## ordered Cd0.375Hg0.625Te (space group No. 8), phosphorus-on-tellurium substitution (P_Te) (site 6 of 8), 1-in-16 replacement
r2SCAN results
lattice constant a: 30.31 Å
lattice constant b: 4.607 Å
lattice constant c: 7.952 Å
mean distance from the doped site to its 4 nearest neighbours: 2.492 Å
change in volume per atom: -2.429 %

## Pt5Rh3 (space group No. 139), nickel-on-platinum substitution (Ni_Pt) (next to 6 Pt and 6 Rh), 1-in-20 replacement
r2SCAN results
lattice constant a: 5.485 Å
lattice constant c: 7.781 Å
mean distance from the doped site to its 12 nearest neighbours: 2.705 Å
change in volume per atom: -0.459 %

## As3PSn2Zn2 (space group No. 5), silver-on-zinc substitution (Ag_Zn), 1-in-12 replacement
r2SCAN results
lattice constant a: 13.02 Å
lattice constant b: 5.821 Å
lattice constant c: 5.816 Å
mean distance from the doped site to its 4 nearest neighbours: 2.521 Å
change in volume per atom: 0.419 %

## ordered BaSe0.5Te0.5 (space group No. 166), chlorine-on-tellurium substitution (Cl_Te), 1-in-7 replacement
r2SCAN results
lattice constant a: 4.804 Å
lattice constant c: 23.69 Å
mean distance from the doped site to its 6 nearest neighbours: 3.477 Å
change in volume per atom: -1.949 %